NiCuAl (space group P3m1), neutral Al-on-Ni antisite, 27-atom cell by DFT-r2SCAN -> electronic DOS in a window of about ±0.4 eV centered on the Fermi energy 0.509 states/eV per atom
TaMoS₄ (space group P6̄m2), Nb dopant on a Mo site (NbMo), 1 in 4 by vdW-DF-cx (remark: doubtful) -> electronic DOS in a window of about ±0.4 eV centered on the Fermi energy 0.458 states/eV per atom
beta-Sn by DFT-PBE -> electronic DOS in a window of about ±0.4 eV centered on the Fermi energy 0.499 states/eV per atom
NiSi₂ (space group Fm3̄m), Au dopant on a Ni site (AuNi), 1 in 8 by DFT (LDA) -> electronic DOS in a window of about ±0.4 eV centered on the Fermi energy 0.316 states/eV per atom
CsCl-type LaZn (space group Pm-3m) by DFT-PBE -> electronic DOS in a window of about ±0.4 eV centered on the Fermi energy 0.970 states/eV per atom, direction-averaged Drude plasma frequency 4.738 eV, orientation-averaged ρλ product 11.58 10⁻¹⁶ Ω m²
Sr2TiNbO6 (space group P4/mmm), As substituting for O (next to 2 Ti), 8.33% As by DFT-PBE -> electronic DOS in a window of about ±0.4 eV centered on the Fermi energy 0.173 states/eV per atom
Sr2TiRuO6 (space group P4/mmm) by DFT (LDA) -> electronic DOS in a window of about ±0.4 eV centered on the Fermi energy 0.370 states/eV per atom
Pt₃Hg (space group Pm3̄m) by LAK -> electronic DOS in a window of about ±0.4 eV centered on the Fermi energy 0.829 states/eV per atom
InGa₂P₂Sb (space group P3m1), Mg dopant on an In site (MgIn), 1 in 4 by DFT-PBE -> electronic DOS in a window of about ±0.4 eV centered on the Fermi energy 0.128 states/eV per atom
MoGaAs (space group I4mm) by DFT-PBEsol -> electronic DOS in a window of about ±0.4 eV centered on the Fermi energy 0.273 states/eV per atom
Mo3Co3Sn2Si2 (space group Pm) by DFT-r2SCAN -> electronic DOS in a window of about ±0.4 eV centered on the Fermi energy 0.860 states/eV per atom
Mo₆PtAl (space group Pm3̄), Ag dopant on a Pt site (AgPt), 1 in 4 by DFT-PBEsol -> electronic DOS in a window of about ±0.4 eV centered on the Fermi energy 0.652 states/eV per atom
Fe₂CoPt (space group Pmm2), Ag dopant on a Pt site (AgPt) (next to 3 Co, 8 Fe and 3 Pt), 1 in 6 by DFT-PBE -> electronic DOS in a window of about ±0.4 eV centered on the Fermi energy 0.726 states/eV per atom, near-EF spin polarization -51.43 %, net μ_spin per cell 45.87 μ_B, largest on-site spin moment 2.841 μ_B
HfWN₂ (space group P6̄m2), neutral Hf on the W site (HfW), 36-atom cell by DFT-r2SCAN -> electronic DOS in a window of about ±0.4 eV centered on the Fermi energy 0.143 states/eV per atom
VMoN₂ (space group P3̄m1), W dopant on a Mo site (W_Mo) (site 2 of 2), 1 in 8 by DFT-PBE -> electronic DOS in a window of about ±0.4 eV centered on the Fermi energy 0.475 states/eV per atom
Zr₂Co₆Cu₆P₇ (space group Pm), C dopant on a P site (CP) (site 6 of 7), 14.3% C by DFT (LDA) -> electronic DOS in a window of about ±0.4 eV centered on the Fermi energy 0.542 states/eV per atom, net μ_spin per cell 0.000 μ_B, largest on-site spin moment 0.000 μ_B
Mo₃Si (space group Fm3̄m) by MS2 -> electronic DOS in a window of about ±0.4 eV centered on the Fermi energy 0.701 states/eV per atom
WGeSi (space group Amm2) by DFT-PBE -> electronic DOS in a window of about ±0.4 eV centered on the Fermi energy 0.196 states/eV per atom
TiTaC₂ (space group R3̄m) by SCAN -> electronic DOS in a window of about ±0.4 eV centered on the Fermi energy 0.283 states/eV per atom
ordered Zr₀.₅Ti₀.₅Si₀.₅Ge₀.₅ (space group Pm) by DFT-r2SCAN -> electronic DOS in a window of about ±0.4 eV centered on the Fermi energy 0.372 states/eV per atom
W₂Co₃Mo₃ (space group C2) by TPSS -> electronic DOS in a window of about ±0.4 eV centered on the Fermi energy 1.135 states/eV per atom
β-Pt₂Si by LAK -> electronic DOS in a window of about ±0.4 eV centered on the Fermi energy 0.204 states/eV per atom
Sn₂SiC (space group R3m), neutral Li interstitial (Liᵢ), 28-atom cell by DFT (LDA) -> electronic DOS in a window of about ±0.4 eV centered on the Fermi energy 0.266 states/eV per atom
AgPdAl₂ (space group Fm3̄m), neutral Ag vacancy defect (VAg), 32-atom cell by DFT-r2SCAN -> electronic DOS in a window of about ±0.4 eV centered on the Fermi energy 0.205 states/eV per atom
HfTi4N5 (space group R-3m), neutral H interstitial, 40-atom cell by DFT-PBE -> electronic DOS in a window of about ±0.4 eV centered on the Fermi energy 0.381 states/eV per atom
Pt₃PdSi₄ (space group Pm), Ag dopant on a Pd site (AgPd), 1 in 4 by DFT-PBE -> electronic DOS in a window of about ±0.4 eV centered on the Fermi energy 0.285 states/eV per atom
Sn₂Ge₅C (space group Pm) by AM05 -> electronic DOS in a window of about ±0.4 eV centered on the Fermi energy 0.238 states/eV per atom
VS₂, ultrathin sheet by DFT-PBE -> electronic DOS in a window of about ±0.4 eV centered on the Fermi energy 0.547 states/eV per atom, near-EF spin polarization -0.70 %, largest on-site spin moment 0.400 μ_B
Sc₃S₂N (space group Immm) by DFT-PBE -> electronic DOS in a window of about ±0.4 eV centered on the Fermi energy 0.425 states/eV per atom, direction-averaged Drude plasma frequency 4.656 eV, orientation-averaged ρλ product 12.94 10⁻¹⁶ Ω m², mixing enthalpy with respect to Fm3̄m ScS and Fm3̄m ScN 75.67 meV atom⁻¹
HfWO₅ (space group Pm), neutral O vacancy defect (VO) (site 3 of 5), 28-atom cell by DFT-PBEsol -> electronic DOS in a window of about ±0.4 eV centered on the Fermi energy 0.168 states/eV per atom
LiAlPI (space group R3m) by PBE+D4 (remark: doubtful: the average over energy may be far from the value at the Fermi level itself, and can even change the other way) -> electronic DOS in a window of about ±0.4 eV centered on the Fermi energy 0.230 states/eV per atom
LiRh₂As (space group Fm3̄m), Co dopant on a Rh site (CoRh), 1 in 16 by DFT-PBEsol -> electronic DOS in a window of about ±0.4 eV centered on the Fermi energy 0.486 states/eV per atom, near-EF spin polarization 5.69 %, net μ_spin per cell 1.046 μ_B, largest on-site spin moment 0.711 μ_B